Simulation summary

Compound; Symmetry; Theory; Remark; Result
Na2KSbSe4; #121; r2SCAN+rVV10 shifted to the HSE06 gap; -; "refractive index at 589 nm (across c) 2.35; refractive index at 589 nm (along c) 2.29"
Y3Ag2Zn4; C2/m; r²SCAN; -; "elastic constant (C44) 31.9 GPa; elastic constant (C55) 27.2 GPa; elastic constant (C66) 33.1 GPa; elastic constant (C15) -14.8 GPa; elastic constant (C25) -5.9 GPa; elastic constant (C35) -15.3 GPa"
Sc3MgS; Pm-3m; r²SCAN; -; "permittivity at 633 nm (ε1) 1.7; permittivity at 633 nm (ε2) 18"
InAuGeSe3; #63; r²SCAN; -; "mean Bader charge (Au) -0.06 e; mean Bader charge (In) 1.24 e; mean Bader charge (Ge) 0.76 e; mean Bader charge (Se) -0.65 e"
Ga5Zn3Ca2; #72; r²SCAN; -; "mean Bader basin volume (Ca) 14.4 Å³; mean Bader basin volume (Zn) 18.6 Å³; mean Bader basin volume (Ga) 20.8 Å³"
CuLaSrO4; #107; r²SCAN; -; largest spin moment within a sphere 0.77 μB
Hg3BeTe4; P-43m; r2SCAN+rVV10; -; "electron density of states mass 0.052 m_e; effective density of conduction states at 300 K 2.9e+17 per cm³; distance to the next conduction band 1.02 eV; hole mass 0.68 m_e; hole density of states mass 2.7 m_e; effective density of valence states at 300 K 1.1e+20 per cm³"
MgSc8C5; #12; r²SCAN; -; "interband ε2 (0.5 eV) 22; interband ε2 (0.75 eV) 19; interband ε2 (1 eV) 13; interband ε2 (1.25 eV) 13; interband ε2 (1.5 eV) 14; interband ε2 (2 eV) 12"
Cu3Te4; #12; r²SCAN; -; formation energy 0.0 eV/atom
Hf4CuC2; Cmcm; r²SCAN; -; "electrons per atom (filled shells, Hf 5d) 2.9; band centre from the Fermi level (filled shells, Hf 5d) -2.46 eV; electrons per atom (filled shells, Cu 3d) 9.6; band centre from the Fermi level (filled shells, Cu 3d) -3.67 eV; electrons per atom (filled shells, C 2p) 3.4; band centre from the Fermi level (filled shells, C 2p) -3.16 eV"
BaIn4; P-1; r²SCAN; -; calculated band gap 0.0 eV
PbPtCl6; R-3m; r2SCAN+rVV10; -; "electrons per atom (filled shells, Pb 6s) 2.0; band centre from the valence band top (filled shells, Pb 6s) -6.47 eV; electrons per atom (filled shells, Pb 6p) 1.1; electrons per atom (filled shells, Pt 5d) 8.0; band centre from the valence band top (filled shells, Pt 5d) -3.51 eV; electrons per atom (filled shells, Cl 3p) 5.3"
InGd3O6; #36; r2SCAN shifted to the HSE06 gap; -; "refractive index at 589 nm (along a) 2.02; refractive index at 589 nm (along b) 2.04; refractive index at 589 nm (along c) 2.10"
CuMgIn2Te4; I-42m; r2SCAN+rVV10; -; "mean Bader charge (Cu) 0.24 e; mean Bader charge (Mg) 1.59 e; mean Bader charge (In) 0.70 e; mean Bader charge (Te) -0.81 e"
BaO10; #124; r2SCAN+rVV10; -; "effective density of valence states at 300 K 7.6e+19 per cm³; distance to the next valence band of its spin 0.00 eV; distance to the valence top of the other spin 0.43 eV"
ScHfCu4; P4/mmm; r²SCAN; metallic, and in good metals electrons carry most of the heat; "electronic thermal conductivity by Wiedemann Franz at 300 K 26 W/(m K); bulk over shear modulus 2.46; longitudinal sound speed 4.73 km/s; transverse sound speed 2.43 km/s; mean sound speed 2.72 km/s; Debye temperature 329 K; minimum lattice thermal conductivity 0.88 W/(m K)"